| formula | space group | system | functional | substitutional energy [eV] |
|---|---|---|---|---|
| ordered Mg0.75Zn0.25O | Pmm2, No. 25 | fluorine-on-oxygen substitution (site 3 of 4), 1-in-16 replacement | SevenNet-0 (machine-learned potential) | 0.3 |